{"formula": "AuRbC₂", "sg": "P4/mmm, #123", "xc": "DFT (r2SCAN)", "unit cell dimension a [Å]": 4.493, "lattice parameter c [Å]": 5.192, "mass per unit volume [g cm⁻³]": 4.856, "average nearest-neighbor distance [Å]": 1.923, "average distance d_avg from Rb to the 8 nearest atoms [Å]": 3.237}
{"formula": "ScNbP2", "sg": "R3m", "xc": "DFT (r2SCAN)", "unit cell dimension a [Å]": 3.569, "lattice parameter c [Å]": 18.79, "mass per unit volume [g cm⁻³]": 4.804, "average nearest-neighbor distance [Å]": 2.546}
{"formula": "CdAs2", "sg": "I4122", "case": "-3% biaxial strain in the (001) plane", "xc": "DFT (PBEsol)", "unit cell dimension a [Å]": 7.721, "lattice parameter c [Å]": 4.797, "mass per unit volume [g cm⁻³]": 6.092, "average nearest-neighbor distance [Å]": 2.527, "shortest As–neighbor distance in the first coordination shell [Å]": 2.454, "maximum distance from As to its first-shell neighbors [Å]": 2.671, "expt.": "unstrained CdAs2 (I4122): density 5.8 g/cm³ (directly measured); unstrained CdAs2 (tetragonal, I4122): a = 7.95, c = 4.68 Å"}
{"formula": "Hf2RhCu3", "sg": "P4mm", "case": "at 4 GPa", "xc": "DFT (r2SCAN)", "unit cell dimension a [Å]": 3.292, "lattice parameter c [Å]": 8.219, "mass per unit volume [g cm⁻³]": 12.13, "average nearest-neighbor distance [Å]": 2.662, "shortest Cu–neighbor distance in the first coordination shell [Å]": 2.628, "maximum distance from Cu to its first-shell neighbors [Å]": 2.850}